First-principles data

compound & space group & system & method & DP constant for holes [eV] \\
\hline
Cu2ZnIn2S5 & Cm & - & strained cells' levels (r2SCAN, without spin-orbit coupling) & 1.4 \\
TlAu2InTe4 & I222 & temperature: 600, bands: hse06, carriers: holes, doping: 19 & strained cells' levels (r2SCAN, without spin-orbit coupling) & 1.7 \\
TlCuO & I-4m2 & temperature: 600, bands: hse06, carriers: holes, doping: 19 & strained cells' levels (r2SCAN, without spin-orbit coupling) & 1.3 \\
Pt$_3$SeS$_2$ & P4$_2$/mmc & temperature: 900, bands: hse06, carriers: holes, doping: 19 & strained cells' levels (r2SCAN, without spin-orbit coupling) & 1.8 \\
NaCdSb & Pnma & temperature: 900, bands: hse06, carriers: holes, doping: 19 & strained cells' levels (r2SCAN, without spin-orbit coupling) & 1.3 \\
SnS & P213 & temperature: 300, bands: hse06, carriers: holes, doping: 19 & strained cells' levels (r2SCAN, without spin-orbit coupling) & 1.4 \\
Hg2Ni3O8 & C2/m & temperature: 600, bands: hse06, carriers: holes, doping: 19 & strained cells' levels (r2SCAN, without spin-orbit coupling) & 2.2 \\
In$_2$SnSe$_4$ & P-3m1 & temperature: 600, bands: hse06, carriers: holes, doping: 19 & strained cells' levels (r2SCAN, without spin-orbit coupling) & 1.1 \\